First-principles data

Q: What does r2SCAN+rVV10 give for a neutral N vacancy (site 5 of 7) in Sc4InAl2N7 (Cm) (42-atom cell, from the pure elements)?
A: The defect formation energy is 3.91 eV.

Q: What does r2SCAN+D3(BJ) give for a (0 0 1)-oriented surface of calcium nitride fluoride (Fd-3m) (film thickness 9.9 Å)?
A: The electron affinity is 1.34 eV.

Task: estimate the rVV10 result for a freestanding sheet of Ca2CdI6 (C2/m) (3L).
Answer: computed smallest direct gap 2.329 eV

Q: What does r2SCAN+SOC give for a neutral Ga vacancy (site 1 of 3) in Sr2ZnGa4Al3 (P-4m2) (30-atom cell)?
A: The density of states within about 0.4 eV of the Fermi level is 0.273 states/eV per atom.

Q: What does DFT-PBEsol give for the (110) surface of RuNiCuAl2 (I4mm) (6.3 Å film)?
A: The surface energy is 2.08 J/m2.

Task: estimate the DFT-r2SCAN result for an O_N center (next to 3 Ta and 3 V) in TaNbV2N4 (P-6m2) (substituted fraction x = 1/16).
Answer: density of states within about 0.4 eV of the Fermi level 0.264 states/eV per atom

Q: What does DFT-PBEsol give for a (11-20)-oriented surface of CaRuGa2 (R-3m) (film thickness 6.3 Å)?
A: The density of states within about 0.2 eV of the Fermi level is 0.795 states/eV per atom.

Task: estimate the DFT-r2SCAN result for a Ni_Ir^{0} center in IrCoNi2Al4 (R-3m) (32 atoms per supercell).
Answer: largest shift of a host atom 0.055 Å

Task: estimate the DFT-HSE06 result for the (100) surface of KLi2Sb (Pmmn) (14.2 Å film).
Answer: computed band gap 1.61 eV

Task: estimate the DFT-HSE06 result for a (11-20)-oriented surface of CaHgBr2 (R-3m) (film thickness 8.3 Å).
Answer: computed band gap 3.38 eV

Task: estimate the SOGGA result for a Fe_Cr center in HfCrAs (P31m) (substituted fraction x = 1/9) (remark: doubtful: it includes the strain energy of another functional's geometry).
Answer: substitution energy -0.37 eV

Q: What does DFT-r2SCAN give for a (11-20)-oriented surface of MgLaAu2Zn2 (P-3m1) (film thickness 8.9 Å)?
A: The density of states within about 0.2 eV of the Fermi level is 0.543 states/eV per atom.

Task: estimate the DFT-r2SCAN result for a Bi_Hg center (site 1 of 2) in BeHg3S4 (I-42m) (substituted fraction x = 1/24) (remark: doubtful).
Answer: substitution energy 0.99 eV

Q: What does DFT (LDA) give for a (10-10)-oriented surface of Ti3Ni3Ge2Si (P-62m) (film thickness 10.7 Å)?
A: The work function is 3.74 eV.

Task: estimate the DFT-PBEsol result for the (001) surface of Pt2Pd5 (C2/m) (6.1 Å film).
Answer: density of states within about 0.2 eV of the Fermi level 1.803 states/eV per atom

Task: estimate the DFT-r2SCAN result for the (110) surface of NbMoPd4 (Pmmm) (6.8 Å film).
Answer: density of states within about 0.2 eV of the Fermi level 0.773 states/eV per atom